DFT results

hexagonal tantalum cobalt carbide Ta7Co6C8 (space group No. 175) by GGA-PBE → volume 11.2 Å³/atom
hexagonal aluminum gallium nitride AlGa5N6 (space group No. 187) by LDA → computed smallest direct gap 1.875 eV
FeNi4 (space group C2/m), +0.8% uniaxial strain along [100] by GGA-PBE → lattice constant a 8.363 Å, lattice constant b 2.489 Å, lattice constant c 6.137 Å, density 8.701 g/cm³, mean distance to the nearest neighbour 2.489 Å, shortest distance from Fe to its first shell of neighbours 2.489 Å; vs experiment: unstrained Fe0.2Ni0.8 (alloy, fcc, Fm-3m): density = 8.65 g/cm³ (298 K)
trigonal SSeW (space group No. 164), +2.4% axial strain in the [1-100] direction by PET-MAD-S 1.6+D3(BJ) (machine-learned potential) → lowest optical phonon at the zone centre (negative if imaginary) 15.73 cm⁻¹
D022 tantalum trialuminide by GGA-PBE → lowest optical phonon at the zone centre (negative if imaginary) 156.8 cm⁻¹
1T-hafnium disulphide (space group No. 164), biaxially strained by +0.5% in the (0001) plane by HSE → computed smallest direct gap 2.700 eV
WTe2 (space group Pnma) by rVV10 → volume 27.1 Å³/atom
orthorhombic nickel aluminum arsenide Ni2AlAs (space group No. 31) by GGA-PBE (remark: doubtful) → density of states at the Fermi level 0.344 states/eV per atom